Simulation summary

[r²SCAN] CaFeIn (Cmmm): energy of formation = -0.28 eV per atom
[r²SCAN] Fe2IrMn (P4/mmm): volume = 12.8 Å³ per atom
[r²SCAN] AlIr(OH)6 (P21): bulk modulus = 101 GPa
[r²SCAN] Sm6Co2Ga (Immm): shear modulus = 22 GPa, Young's modulus = 59 GPa